[GGA-PBEsol] S migration along the Σ9 (221)[1-10] symmetrical tilt grain boundary in fcc Cu (remark: the same calculation in r2SCAN missed its lab check): energy barrier for migration along [1-10] of the pair formed by S on a Cu site and a Cu vacancy = 0.31 eV, energy barrier for migration along [11-4] of the pair formed by S on a Cu site and a Cu vacancy = 0.72 eV, activation energy for migration of the S interstitial or interstitialcy along [1-10] = 0.50 eV, activation energy for migration of the S interstitial or interstitialcy along [11-4] = 1.02 eV